First-principles data

| Formula | Symmetry | System | Method | Remark | Defect formation energy [eV] |
|---|---|---|---|---|---|
| CuRh4Sc3 | No. 166 | point defect Sc(Rh)^0 (14-fold site), 32-atom cell, from the pure elements | HSE | doubtful: it includes the strain energy of another functional's geometry | 2.2 |
| Sn2Zn3CdO8 | No. 166 | point defect Cd(Sn)^0, 28-atom cell, from the pure elements | r²SCAN | - | 4.2 |
| W2K4OCl10 | No. 139 | point defect V(K)^0 (10-fold site), 34-atom cell, from the pure elements | r²SCAN-L | doubtful: it includes the strain energy of another functional's geometry | 2.7 |
| Nb6WAl | Pm-3 | neutral Nb-on-W antisite, 32-atom cell, from the pure elements | vdW-DF-cx | doubtful: it includes the strain energy of another functional's geometry | 0.2 |
| SnSrP2O8 | No. 147 | point defect Cu(i)^0, 36-atom cell, from the pure elements | HSE | doubtful: it includes the strain energy of another functional's geometry | 3.8 |
| La6AsP2Te3 | P-1 | neutral P interstitial, 36-atom cell, from the pure elements | r²SCAN+SOC | doubtful: it includes the strain energy of another functional's geometry | 1.3 |
| RhRuZrMg | No. 99 | point defect Ru(Mg)^0, 32-atom cell, from the pure elements | r²SCAN | - | 1.7 |
| pseudobrookite-type iron dititanate | - | point defect O(i)^0, 48-atom cell, from the pure elements | r²SCAN+rVV10 | - | -0.7 |
| NiTiGe | No. 157 | point defect V(Ge)^0 (next to 3 Ni and 6 Ti), 27-atom cell, from the pure elements | AM05 | doubtful: it includes the strain energy of another functional's geometry | 3.8 |
| ordered Ba0.0625Sr0.9375 | No. 123 | point defect V(Sr)^0 (site 3 of 7), 32-atom cell, Sr-rich | MACE-MPA-0 (machine-learned potential) | - | 0.9 |
| Ca6Sn2O | P-3m1 | neutral Ca vacancy, 27-atom cell, from the pure elements | GGA-PBEsol | - | 1.4 |
| Co7P4 | No. 187 | point defect V(Co)^0 (12-fold site), 33-atom cell, Co-rich | r²SCAN | doubtful: it includes the strain energy of another functional's geometry | -1.2 |
| Ti3Si | Pm-3n | neutral Ti vacancy, 32-atom cell, Si-rich | r²SCAN | - | 0.8 |
| Ca2RhPt3Sn4 | P-4m2 | neutral Pt vacancy (4-fold site), 30-atom cell, from the pure elements | PET-OMAD-S (machine-learned potential) | - | 0.9 |
| Al3PtRu2 | No. 65 | point defect V(Al)^0 (14-fold site), 24-atom cell, from the pure elements | PET-OMat-S (machine-learned potential) | - | 4.2 |
| ZrMnCuS4 | No. 74 | point defect Mn(Zr)^0, 28-atom cell, from the pure elements | HSE | doubtful: it includes the strain energy of another functional's geometry | 3.5 |
| ordered Ba2.5Sr2.5Mg | No. 12 | point defect V(Mg)^0, 36-atom cell, from the pure elements | mBEEF | doubtful: it includes the strain energy of another functional's geometry | 0.5 |
| CoV8 | No. 139 | point defect Co(V)^0 (next to 1 Co and 13 V), 27-atom cell, Co-rich | GGA-PBEsol | - | -0.6 |
| Sc2Te | I4/mmm | neutral Sc-on-Te antisite, 30-atom cell, Sc-rich | SOGGA | doubtful: it includes the strain energy of another functional's geometry | 1.5 |
| VTi2HfSi8 | No. 1 | point defect Va(Ti)^0 (site 2 of 2), 36-atom cell, from the pure elements | HSE | doubtful: it includes the strain energy of another functional's geometry | 2.6 |
| Ba2S | No. 129 | point defect V(Ba)^0 (13-fold site), 24-atom cell, S-rich | r²SCAN | - | -1.1 |
| GaIn2N3 | No. 146 | point defect V(In)^0 (site 1 of 2), 24-atom cell, from the pure elements | r²SCAN | - | 5.9 |
| TaCa3N3 | No. 63 | point defect Ar(i)^0, 28-atom cell, from the pure elements | HSE | doubtful: it includes the strain energy of another functional's geometry | 4.9 |
| Co2RhNb | No. 123 | point defect Nb(Rh)^0, 32-atom cell, from the pure elements | PET-MAD-S 1.6 (machine-learned potential) | - | 1.3 |
| NbRu3Si2 | P4/mmm | neutral Nb-on-Ru antisite (13-fold site), 24-atom cell, from the pure elements | HSE | doubtful: it includes the strain energy of another functional's geometry | 1.6 |
| In5Ga3As8 | Pm | neutral In interstitial, 32-atom cell, from the pure elements | SCAN+rVV10 | doubtful: it includes the strain energy of another functional's geometry | 2.9 |
| Zr3MgN | No. 221 | point defect V(Mg)^0, 35-atom cell, from the pure elements | r²SCAN+rVV10+SOC | doubtful: it includes the strain energy of another functional's geometry | 3.0 |
| CuNiZr4 | No. 124 | point defect V(Cu)^0, 24-atom cell, from the pure elements | BEEF-vdW | doubtful: it includes the strain energy of another functional's geometry | 1.2 |
| Nb6FeRh | Pm-3 | neutral Fe vacancy, 32-atom cell, from the pure elements | HSE | doubtful: it includes the strain energy of another functional's geometry | 1.9 |
| K2AgCuF6 | I4/mmm | neutral Cu interstitial, 30-atom cell, from the pure elements | HSE | doubtful: it includes the strain energy of another functional's geometry | -0.1 |
| TiHf3S4Se4 | No. 164 | point defect O(i)^0, 36-atom cell, from the pure elements | HSE06+D3(BJ) | doubtful: it includes the strain energy of another functional's geometry | -1.6 |
| Al8Mn4Ca | No. 139 | point defect Al(Mn)^0, 26-atom cell, from the pure elements | MACE-MPA-0 (machine-learned potential) | not the ground state | 0.2 |